Q: What does r2SCAN-D4/SMD//B3LYP-D4 give for the aqueous cleavage of the Zn-O bond of Zn(OH)(H2O)2-OSn(OH)3 (a cluster model of an oxide of In, Ga, Zn or Sn, such as IGZO or ITO) by H2O2 (keeping its O-O bond) (3 further explicit waters, etchant at 1 mol/L, a path on which the metal first binds the new group) (remark: this method missed its lab check; the metal has fewer neighbors than in many solids, so may react far more easily than its film; the metal may hold too few waters; ωB97M-V's barriers on metals are below measured ones; forms with a further bridge, which can be much lower, were left out)?
A: The Gibbs energy of activation at 25 °C taken as the largest increase from the reactants or any preceding minimum is 22.3 kJ mol⁻¹ and the log10 of the per-bond transition state theory rate in s⁻¹ at 25 °C in 1 M etchant is 8.9.

Q: What does CCSD(T)//PBE0-D3(BJ) give for the gas-phase reaction B(iPr)Cl2 → BHCl2 + propene (remark: the same calculation in ωB97M-V missed its lab check)?
A: The ΔH‡_298K for a single step is 176.4 kJ mol⁻¹.

Task: estimate the transition-state theory on r2SCAN+rVV10 result for the reaction BuSH → SBu* + H* (by S-H scission; BuSH = butanethiol) on bare Ru(10-10) (0.92 nm² cell, gas at 10 Pa) (remark: this method missed its lab check on sticking probabilities; an upper limit; no saddle was found; r2SCAN+rVV10's magnetism here may be an artefact).
Answer: log10 of the net rate per site in s⁻¹ at 150 °C, ignoring competing reactions 4.4, log10 of the net rate per site in s⁻¹ at 250 °C, ignoring competing reactions 4.4, log10 of the net rate per site in s⁻¹ at 350 °C, ignoring competing reactions 4.3 and log10 of the net rate per site in s⁻¹ at 450 °C, ignoring competing reactions 4.3

Task: estimate the harmonic transition-state theory on optB88-vdW//rev-vdW-DF2 result for the reaction Ta(C2H4)Br4* → TaBr4* + C2H4* on Al-terminated Al3Ta(110) (remark: the same calculation in rev-vdW-DF2 missed its lab check on barriers).
Answer: log10 of the forward rate coefficient in s⁻¹ at 200 °C 6.4, log10 of the forward rate coefficient in s⁻¹ at 300 °C 7.7, log10 of the forward rate coefficient in s⁻¹ at 400 °C 8.6 and log10(k_rev/s⁻¹) at 300 °C, per site at unit coverages 1.3

Q: What does r²SCAN give for an O atom (of a hydroxyl; neighbours Ga at 1.92 Å (which has 4 O), Zn at 2.01 Å (4 O); H at 0.985 Å; 0.99 Å from the defect) at interstitial H (charge -1; as a hydroxyl; nearest metals Ga at 2.4 Å, Zn at 2.5 Å, Zn at 2.5 Å, Zn at 2.6 Å and Zn at 3.0 Å) in amorphous gallium zinc oxide with an atomic Ga:Zn ratio of 1:5 (remark: not checked against measurements; a learned potential made the glass; it may ionize in a larger cell; metals trap two of the electrons, and in HSE06 such forms are almost never as stable as charge +1; includes a lasting rearrangement of the glass; without the cell's charged background, about 0.2 eV higher per unit of positive charge; with the core hole its sign may differ)?
A: The O 1s binding energy shift in the initial-state approximation, relative to the O mean in the pristine film is 0.31 eV and the ΔEB(O 1s, initial state) with respect to the same site in the defect-free cell is -0.14 eV.

Q: What does r²SCAN give for an In atom (bonded to 6 O; 2.99 Å from the defect) at interstitial H (charge -1; as a hydroxyl; nearest metals Zn at 2.3 Å, Zn at 2.3 Å, Ga at 2.5 Å, Ga at 2.8 Å and In at 3.0 Å) in amorphous phase of In-Ga-Zn-O with 1:1:2 cation stoichiometry (remark: not checked against measurements; a learned potential made the glass; metals trap two of the electrons, and in HSE06 such forms are almost never as stable as charge +1; without the cell's charged background, about 0.2 eV higher per unit of positive charge; with the core hole its sign may differ)?
A: The In 1s binding energy shift in the initial-state approximation, relative to the In mean in the pristine film is 0.03 eV and the ΔEB(In 1s, initial state) with respect to the same site in the defect-free cell is -0.02 eV.

Task: estimate the RPBE//r2SCAN+rVV10 result for the removal of one surface atom as GeF4(g) on Si0.5Ge0.5(100), with OH on each dimer's Si and H on its Ge, on alternate sides of the row, after replacing 3.3 OH per nm² by F (1.23 nm² cell) (remark: not checked against measurements; an upper bound; one random arrangement of the alloy).
Answer: lowest-energy removal cost among the sites examined, any ligands taken off the surface 8.05 eV

Task: estimate the r2SCAN+rVV10 result for GaMe3 adsorbed on bare monoclinic HfO2(-111) (coverage 0.76 per nm², intact).
Answer: net Bader charge of the adsorbate -0.01 e and ΔE_vac on adsorption 0.07 eV